First-principles data

Q: What does DFT-r2SCAN give for a Zn atom (bonded to 4 O; 3.05 Å from the defect) at interstitial H (charge +1; as a hydroxyl; nearest metals Zn at 2.3 Å, Zn at 2.4 Å, Zn at 2.6 Å, Zn at 2.6 Å and Zn at 2.6 Å) in amorphous In-Zn oxide (In:Zn = 1:2) (remark: not checked against measurements; a learned potential made the glass; without the cell's charged background, about 0.2 eV higher per unit of positive charge; with the core hole its sign may differ)?
A: The initial-state chemical shift of the Zn 1s binding energy from its mean in the defect-free film is 0.10 eV and the initial-state chemical shift of the Zn 1s XPS binding energy from the same atom's defect-free value is 0.14 eV.